First-principles data

We ran DFT-PBEsol on Zn₄SSe₃ in P3m1, trigonal ((0001) in-plane biaxial strain of -1.5%) and found that its E(ε) − E(0) is 4.228 meV atom⁻¹ and its average in-plane stress (σxx + σyy)/2 (tensile > 0) is -2.134 GPa.
When SiC in I212121 (-1% biaxial strain in the (001) plane) is calculated with vdW-DF3-opt2, the E(ε) − E(0) is 2.224 meV atom⁻¹ and the average in-plane stress (σxx + σyy)/2 (tensile > 0) is -3.097 GPa.
We ran PET-OMat-S (machine-learned potential) on YFe₂Ga₂C in P4/mmm, tetragonal ((001) in-plane biaxial strain of +1.5%) and found that its E(ε) − E(0) is 5.875 meV atom⁻¹ and its average in-plane stress (σxx + σyy)/2 (tensile > 0) is 4.322 GPa.
We ran DFT-PBEsol on Cd3Se2Te in P3m1 (+3% biaxial strain in the (0001) plane) and found that its E(ε) − E(0) is 12.55 meV atom⁻¹ and its average in-plane stress (σxx + σyy)/2 (tensile > 0) is 2.164 GPa.
We ran PET-MAD-S 1.6 (machine-learned potential) on rhombohedral aluminum carbide ((10-10) in-plane biaxial strain of -1%) and found that its E(ε) − E(0) is 2.427 meV atom⁻¹ and its average in-plane stress (σxx + σyy)/2 (tensile > 0) is -3.406 GPa.
We ran SevenNet-l3i5 (machine-learned potential) on MgScCu2 in Fm-3m (-1% biaxial strain in the (111) plane) and found that its E(ε) − E(0) is 1.415 meV atom⁻¹ and its average in-plane stress (σxx + σyy)/2 (tensile > 0) is -1.421 GPa.
We ran DFT-PBEsol on niobium arsenide in I4₁md, tetragonal (+5.4% shear deformation between [100] and [001]) and found that its E(ε) − E(0) is 13.66 meV atom⁻¹ and its shear stress σs is 5.092 GPa.
When Rb2YScSe4 in P2/m (-1.2% uniaxial strain along [001]) is calculated with AM05, the E(ε) − E(0) is 0.821 meV atom⁻¹ and the uniaxial normal stress (compression negative) is -0.761 GPa.
We ran DFT-r2SCAN on magnesium acetylide in P4₂/mnm, tetragonal ((110) in-plane biaxial strain of +1.6%) and found that its E(ε) − E(0) is 3.847 meV atom⁻¹ and its average in-plane stress (σxx + σyy)/2 (tensile > 0) is 2.908 GPa.
We ran PET-MAD-S 1.6 (machine-learned potential) on Na₂CdSnS₄ in I-4, tetragonal (+1.12% shear deformation between [110] and [001]) and found that its E(ε) − E(0) is 0.215 meV atom⁻¹ and its shear stress σs is 0.204 GPa.
We ran DFT-HSE06 on Sn₅SSe₃Te in R3m, rhombohedral (uniaxial [0001] strain of -1.5%) and found that its E(ε) − E(0) is 4.892 meV atom⁻¹ and its uniaxial normal stress (compression negative) is 0.888 GPa.
When β-Sn in I41/amd (-2.4% uniaxial strain along [100]) is calculated with GFN1-xTB (tight binding) (remark: doubtful), the E(ε) − E(0) is -125.9 meV atom⁻¹ and the uniaxial normal stress (compression negative) is 9.434 GPa.